IrGe [Pnma], (100) surface, 8.3 Å film by PBEsol -> E_surf 2.36 J/m2
CdS [R3m], (11-20) surface, 4.1 Å film by HSE06 -> valence band maximum below the vacuum level 6.70 eV; vs experiment: CdS (P63mc): ionisation energy = 7.21 eV
Pt3RuZr2Si4 [P-4m2, tetragonal], neutral missing platinum atom (v_Pt) (5-fold site), 30-atom cell by SOGGA11 -> DOS within ~0.4 eV of EF 0.340 states/eV per atom
Zn2AgY5 [Fmmm, orthorhombic], substitutional cadmium impurity at the zinc site (Cd_Zn), 1 in 8 by r²SCAN -> DOS within ~0.4 eV of EF 1.044 states/eV per atom